Computed values

Task: estimate the HLE17 result for Ti₂AsPSe₈ (C2/m).
Answer: density of states N(E) averaged over approximately E_F ± 0.4 eV 0.413 states/eV per atom

Task: estimate the r²SCAN+SOC result for substitutional copper on the zinc site (site 1 of 2) in La₄Zn₃Si₅ (lanthanum zinc silicide) (P-6m2) (site fraction 1/9).
Answer: density of states N(E) averaged over approximately E_F ± 0.4 eV 0.442 states/eV per atom